r2SCAN molecular dynamics predicts that the recoil ejection of HfF from the surface of reconstructed clean monoclinic HfO2(001) after O → 2 F replacement at a density of 11.4 per nm² (kick along the outward normal to the group HfF as a whole with ligands that it shared with its neighbours, which has 2 Hf-O, 4 Hf-F and 1 F-Hf bonds to the surface and whose Hf lies 1.22 Å below the highest atom, 1.06 nm² cell at 0 K, one trajectory after a recoil of 20.23 eV, the departing fragment being the kicked atoms with any ligands that hung on them, less any that have broken away) (remark: may be off, as the trajectory didn't conserve energy well) has a KE_⊥ of the departing fragment at 13.36 fs of 17.47 eV, a KE_⊥ of the departing fragment at 24.59 fs of 14.30 eV, a KE_⊥ of the departing fragment at 39.11 fs of 10.90 eV, a KE_⊥ of the departing fragment at 55.69 fs of 7.51 eV, a KE_⊥ of the departing fragment at 76.81 fs of 4.70 eV and a KE_⊥ of the departing fragment at 101.27 fs of 3.44 eV.
r2SCAN molecular dynamics gives the recoil ejection of MoF from the surface of MoS2 monolayer with S partially exchanged for F (2.9 × 10¹⁴ cm⁻²) (kick along the outward normal to the group MoF as a whole with ligands that it shared with its neighbours, which has 3 Mo-S, 2 Mo-F and 1 F-Mo bonds to the surface and whose Mo lies 1.51 Å below the highest atom, 1.40 nm² cell at 0 K, one trajectory after a recoil of 11.29 eV, the departing fragment being the kicked atoms with any ligands that hung on them, less any that have broken away) a KE_⊥ of the departing fragment at 133.88 fs of 2.01 eV, a KE_⊥ of the departing fragment at 164.79 fs of 1.81 eV, a KE_⊥ of the departing fragment at 193.4 fs of 1.42 eV, a KE_⊥ of the departing fragment at 231.2 fs of 1.25 eV and a KE_⊥ of the departing fragment at 267.16 fs of 0.72 eV.